DFT results

crystal, space group, method, remark, V/N [Å³/atom]
Ba1 O6 Pb1 Ti2, "I4mm, tetragonal", MACE-MPA-0 (machine-learned potential), doubtful: it relaxed to a cell whose proportions differ from the given one's by over 8%, 13.8